## RhSiSe (P21/c)
DFT (r2SCAN) results
enthalpy of formation: -0.66 eV per atom

## BiLi7Se2 (Immm)
DFT (r2SCAN) results
magnetic moment: 0.00 μB per atom

## W3Cu2SiC (Fd-3m), (211) surface
DFT (r2SCAN) results
surface energy γ: 2.90 J m-2

## AgS2 (Pa-3), (100) facet, slab: large
RPBE results
remark: relaxed again to a volume 10% larger than its try's
O adsorption energy (RPBE): 1.38 eV
RPBE-calculated adsorption energy E_ads for OH: 0.88 eV
DFT-RPBE adsorption energy of atomic oxygen minus that of OH: 0.50 eV

## Mg3WN4 (I-43m)
hybrid DFT (HSE06) results
theoretical minimum direct energy gap: 2.41 eV
theoretical band gap including spin-orbit coupling: 2.35 eV

## Cs2K2Mg3F10 (Cmce)
r2SCAN+rVV10 results
modulus of rigidity: 21 GPa
Young's modulus E: 53 GPa

## Co4GaGe3 (R3)
DFT (r2SCAN) results
modulus of rigidity: 92 GPa
Young's modulus E: 234 GPa

## Cu7PbCa8F32 (Cmmm)
DFT (PBEsol) results
modulus of rigidity: 31 GPa
Young's modulus E: 82 GPa

## Cu2Te3 (C2/m), (110) surface
r2SCAN+rVV10 results
work function: 4.80 eV

## K23InC12N24 (P1)
B3LYP results
magnetic moment: 0.00 μB per atom

## AgPdTa (P4/nmm), (001) facet
DFT (r2SCAN) results
surface energy γ: 1.08 J m-2

## Zn9Ni3Y (C2/m)
DFT (r2SCAN) results
average volume per atom: 14.0 Å³ per atom

## HfBa2S4 (I4/mmm)
r2SCAN+rVV10 results
average volume per atom: 27.2 Å³ per atom

## Au3SbS3 (R3c)
hybrid DFT (HSE06) results
theoretical band-gap energy: 2.01 eV

## Ni24Zn5LiO30 (C2/m)
r2SCAN+U results
modulus of rigidity: 99 GPa
Young's modulus E: 256 GPa

## MgCa2N2 (Cmc21)
hybrid DFT (HSE06) results
theoretical minimum direct energy gap: 2.54 eV